When the plutonium cobalt antimonide PuCoSb<sub>2</sub> [P4/nmm] is calculated with r2SCAN meta-GGA, the largest atomic moment is 5.02 μB, the magnetisation is 0.00 T, the size of the spin polarisation at Fermi level is 0.0 % and the lead of parallel spins over the best other order is -28 meV per magnetic atom.